formula  space group  case  theory  result
tetragonal O8SiSn6  I-4m2, no. 119  Fe substitutional on Sn, sublattice concentration 1/12  mTASK  net μ_spin per cell 4 μ_B; maximum local spin moment 3.678 μ_B
rhombohedral Cl6LiNa2Tl  R3, no. 146  Ag substitutional on Na (site 1 of 2), sublattice concentration 1/6  HSE  calculated width of the largest electronic gap close to E_F 2.944 eV; calculated energy gap between occupied and unoccupied states 2.944 eV
tetragonal Cu4IrNi(110) surface  P4/mmm, no. 123  9.2 Å thick film  GGA-PBEsol  DOS within ~0.2 eV of E_F 1.084 states/eV per atom
orthorhombic CsHg2Te4Tl  I222, no. 23  -  LAK  formation energy from the elements -0.35 eV/atom
Sc2MnS4  C2/m  N substituting for S (4-fold site), 1 in 16  r²SCAN  net μ_spin per cell 1 μ_B; maximum local spin moment 4.395 μ_B
trigonal Hf2S4Se2Ti  P-3m1, no. 164  -  LDA  c33 63.19 GPa; c44 19.45 GPa; Poisson's ratio (Voigt–Reuss–Hill average) 0.217
tetragonal Nb2Ni(100) surface  I4/mcm, no. 140  12.3 Å thick film  HSE  electron work function 3.55 eV
SrGe2I6  -  neutral Ge-on-I antisite (next to 1 Ge and 2 Sr) in a sheet, 27-atom cell, from the pure elements  GGA-PBEsol  energy of formation 4.50 eV